[r2SCAN] Li3(SO4)Br (P4/nmm): volume = 11.9 Å³ per atom